formula & space group & case & method & remark & result \\
\hline
4H-SiC & P63mc & interstitial Ni & DD-RSH-CAM & a lower state may be missing; this method missed its lab check on levels & emission FWHM at 300 K for electron capture in charge state +1 0.45 eV \\
ferroelectric LiNbO3 & R3c & H on O's site & DD-RSH-CAM & this method missed its lab check on levels & PL FWHM (300 K, hole capture, initial charge 0) 0.79 eV \\
B1 MgO & - & Ni interstitial & DD-RSH-CAM & a lower state may be missing; this method missed its lab check on levels & emission FWHM at 300 K for electron capture in charge state +2 0.87 eV \\
tetragonal ZrO2 & - & Na replacing Zr & DFT-HSE06 & - & emission FWHM at 300 K for electron capture in charge state +3 0.84 eV \\
bixbyite In2O3 & Ia-3, #206 & Ru replacing In, at the 8a Wyckoff position with 6 O nearest neighbours, average distance 2.18 Å & DFT-HSE06 & - & PL FWHM (300 K, hole capture, initial charge +1) 0.55 eV \\
ordered Hf0.5Zr0.5O2 & Cmmm, #65 & Y replacing Zr & DD-RSH-CAM & a lower state may be missing; this method missed its lab check on levels & emission FWHM at 300 K for electron capture in charge state 0 0.77 eV \\
α-AlF3 & R-3c & As on F's site & DD-RSH-CAM & - & emission FWHM at 300 K for electron capture in charge state +2 1.02 eV \\
α-quartz SiO2 & P3221 & interstitial N & DD-RSH-CAM & a lower state may be missing; this method missed its lab check on levels & emission FWHM at 300 K for electron capture in charge state +1 1.26 eV \\
cubic AlAs & - & Au replacing Al & DFT-HSE06 & - & emission FWHM at 300 K for electron capture in charge state 0 0.24 eV \\
monoclinic Ga2O3 & - & Ta replacing Ga, 4i site, CN = 6 (O), mean d = 2.00 Å & DD-RSH-CAM & a lower state may be missing & PL FWHM (300 K, hole capture, initial charge +1) 0.74 eV \\
2H-MoSe2 & - & B replacing Se & DD-RSH-CAM & - & emission FWHM at 300 K for electron capture in charge state 0 0.18 eV \\
tetragonal HfO2 & - & Nb replacing Hf & DD-RSH-CAM & this method missed its lab check on levels & PL FWHM (300 K, hole capture, initial charge 0) 0.74 eV \\